Computed values

C15 HfFe2 in Fd-3m, neutral Fe-on-Hf antisite, 24-atom cell, Hf-rich by DFT-PBE => ΔEf 1.7 eV
WMoSe3Te in P3m1, neutral Se-on-W antisite, 24-atom cell, from the pure elements by DFT-PBEsol (remark: doubtful: it includes the strain energy of another functional's geometry) => ΔEf 3.5 eV
tetragonal magnesium zinc sulfide Mg3Zn2S5 in I4/mmm, #139, neutral Mg vacancy (site 2 of 2), 50-atom supercell, referenced to the pure elements by PET-MAD-S 1.6+D3(BJ) (machine-learned potential) => ΔEf 5.1 eV
orthorhombic Si4CGe3 in Amm2, #38, neutral interstitial H atom, 32-atom supercell, referenced to the pure elements by MACE-MPA-0 (machine-learned potential) => ΔEf -0.7 eV
orthorhombic intermetallic PtCu3Al8 in C222, #21, neutral Al on the Cu site (site 2 of 3), 36-atom supercell, referenced to the pure elements by PET-OMat-S (machine-learned potential) => ΔEf 0.6 eV
Na3Cu5O4 in Cm, neutral O vacancy (next to 2 Cu), 24-atom cell, from the pure elements by SevenNet-0+D3(BJ) (machine-learned potential) => ΔEf 4.1 eV
trigonal gallium arsenide GaAs in P3m1, #156, neutral interstitial O atom, 36-atom supercell, Ga-rich conditions by WC (remark: doubtful: it includes the strain energy of another functional's geometry) => ΔEf -0.6 eV
Be4NiSi in F-43m, neutral Be-on-Ni antisite, 24-atom cell, from the pure elements by PET-OMat-S (machine-learned potential) => ΔEf 2.1 eV
triclinic zinc gallium aluminum oxide Zn2GaAl3O8 in P1, #1, neutral Zn vacancy (site 1 of 2), 28-atom supercell, referenced to the pure elements by DFT-PBEsol => ΔEf 5.8 eV
HfTaSi in Pnma, neutral Hf vacancy, 24-atom cell, from the pure elements by DFT-PBE (remark: doubtful: it includes the strain energy of another functional's geometry) => ΔEf 4.8 eV
tetragonal lithium copper indium selenide LiCuIn2Se4 in I-4, #82, neutral Cu on the In site (site 2 of 2), 32-atom supercell, referenced to the pure elements by r2SCAN+D3(BJ)-ATM (remark: doubtful: it includes the strain energy of another functional's geometry) => ΔEf 2.3 eV
monoclinic SnGe7Si2 in Cm, #8, neutral Ge on the Si site (next to 3 Ge and 1 Sn), 40-atom supercell, referenced to the pure elements by DFT-PBEsol => ΔEf -0.1 eV
trigonal GeSi3 in P3m1, #156, neutral Si vacancy (site 4 of 9), 48-atom supercell, Si-rich conditions by AM05 (remark: doubtful: it includes the strain energy of another functional's geometry) => ΔEf 2.4 eV
full-Heusler TiCo2Sn, neutral Sn on the Co site, 32-atom supercell, referenced to the pure elements by MACE-MPA-0 (machine-learned potential) => ΔEf 3.6 eV
half-Heusler YNiBi in F-43m, #216, neutral interstitial N atom, 24-atom supercell, referenced to the pure elements by DFT-PBEsol => ΔEf 1.4 eV
monoclinic BiSb3SeTe5 in Cm, #8, neutral Sb vacancy (site 3 of 3), 30-atom supercell, referenced to the pure elements by MACE-MPA-0+D3(BJ) (machine-learned potential) => ΔEf 1.2 eV
trigonal W3MoSSe7 in P3m1, #156, neutral W vacancy (site 2 of 3), 36-atom supercell, referenced to the pure elements by r2SCAN+D3(BJ) => ΔEf 5.1 eV
orthorhombic scandium aluminum nitride ScAl2N3 in Immm, #71, neutral interstitial H atom, 30-atom supercell, referenced to the pure elements by DFT-PBEsol => ΔEf 2.3 eV
rhombohedral Sn2Ge5Si in R3m, #160, neutral Ge on the Sn site (next to 1 Ge and 3 Sn), 32-atom supercell, referenced to the pure elements by SevenNet-0 (machine-learned potential) => ΔEf -0.2 eV
monoclinic SnSi2O6 in C2/c, #15, neutral Sn vacancy, 36-atom supercell, referenced to the pure elements by LAK (remark: doubtful: it includes the strain energy of another functional's geometry) => ΔEf 13.1 eV
3R graphite (C), neutral C self-interstitial, 32-atom supercell, referenced to the pure elements by MACE-MPA-0 (machine-learned potential) (remark: doubtful: it includes the strain energy of another functional's geometry) => ΔEf 5.6 eV
LuScNi2Sb2 in R3m, neutral Ni vacancy (next to 3 Lu, 4 Sb and 1 Sc), 24-atom cell, from the pure elements by DFT-PBEsol => ΔEf 0.9 eV
cubic intermetallic Li2AgSn in Fm-3m, #225, neutral Ag on the Sn site, 32-atom supercell, referenced to the pure elements by LAK (remark: doubtful: it includes the strain energy of another functional's geometry) => ΔEf 0.1 eV
triclinic W2Se3Te in P-1, #2, neutral Te vacancy, 24-atom supercell, referenced to the pure elements by DFT (LDA) (remark: doubtful: it includes the strain energy of another functional's geometry) => ΔEf 2.8 eV
orthorhombic cobalt nickel silicide Co3NiSi8 in Cmmm, #65, neutral Si vacancy (next to 3 Co and 1 Ni), 24-atom supercell, referenced to the pure elements by DFT-r2SCAN => ΔEf 2.6 eV
TaWSi4 in C2/m, neutral Ta vacancy, 36-atom cell, from the pure elements by DFT-r2SCAN (remark: doubtful: it includes the strain energy of another functional's geometry) => ΔEf 4.5 eV
trigonal BAl3P2As2 in P3m1, #156, neutral interstitial O atom, 32-atom supercell, referenced to the pure elements by DFT (LDA) (remark: doubtful: it includes the strain energy of another functional's geometry) => ΔEf -3.2 eV
cubic hafnium indium nitride Hf3InN4 in Pm-3m, #221, neutral Hf vacancy, 64-atom supercell, referenced to the pure elements by DFT-PBEsol => ΔEf 1.8 eV
CdZn3S2Se2 in Cmm2, neutral Zn-on-Cd antisite, 32-atom cell, from the pure elements by DFT-PBE (remark: doubtful: it includes the strain energy of another functional's geometry) => ΔEf -0.6 eV
trigonal barium cadmium aluminum silicide BaCdAlSi2 in P3m1, #156, neutral Al vacancy, 30-atom supercell, referenced to the pure elements by DFT-PBE => ΔEf 0.3 eV
niobium tungsten sulfide NbWS4, neutral S vacancy (next to 2 Nb and 1 W) in a sheet, 36-atom supercell, referenced to the pure elements by DFT-PBE (remark: doubtful: it includes the strain energy of another functional's geometry) => ΔEf 2.5 eV
In4Se3S in P3m1, neutral In vacancy (site 2 of 4), 32-atom cell, from the pure elements by vdW-DF-cx (remark: doubtful: it includes the strain energy of another functional's geometry) => ΔEf 2.3 eV